| Formula | Space group | Method | Formation energy [eV/atom] |
|---|---|---|---|
| ordered Ag3In0.5Ga0.5 | P4/mmm, no. 123 | r²SCAN | -0.01 |
| Sr3Ca2Pt2 | C2/m | r²SCAN | -0.65 |